{"formula": "Ge2HfTi2V", "sg": "P-4m2, no. 115", "xc": "PBEsol", "density of states within about 0.2 eV of the Fermi level [states/eV per atom]": 0.830, "shear modulus (Hill average) [GPa]": 39.74, "Young's modulus (Hill average) [GPa]": 109.0, "elastic constant C11 [GPa]": 163.3, "elastic constant C12 [GPa]": 158.1, "elastic constant C13 [GPa]": 85.15}
{"formula": "HfMgNi2", "sg": "Fm-3m, no. 225", "xc": "AM05", "bulk modulus [GPa]": 137}
{"formula": "InMgPdTi", "sg": "P4mm, no. 99", "xc": "vdW-DF", "formation energy [eV per atom]": -0.35}
{"formula": "Nb8Te3Se", "sg": "I4mm", "xc": "r2SCAN+D3(BJ)-ATM", "formation energy [eV per atom]": -0.42}
{"formula": "CoGe2I6", "sg": "C2/m, no. 12", "xc": "PBEsol", "remark": "doubtful: it includes the strain energy of another functional's geometry", "formation energy [eV per atom]": -0.41}
{"formula": "Ba2CuSi", "sg": "R3m, no. 160", "xc": "SCAN", "remark": "doubtful: it includes the strain energy of another functional's geometry", "formation energy [eV per atom]": -0.30}
{"formula": "ordered Mg0.2Cd0.4Zn0.4Se", "sg": "Imm2, no. 44", "xc": "PBEsol", "bulk modulus [GPa]": 56}
{"formula": "B20 AlPt", "sg": "P213, no. 198", "xc": "EAM (force field)", "remark": "without LO-TO splitting", "highest zone-center phonon frequency [cm⁻¹]": 308}